Simulation summary

| Compound | Symmetry | Functional | Result |
|---|---|---|---|
| AlNi4Si2 | P2_1/m, #11 | r2SCAN | volume per atom 11.5 A^3/atom |
| Au8VMg2 | C2/m, #12 | r2SCAN | largest spin magnetic moment in an atom-centered sphere 2.39 μB |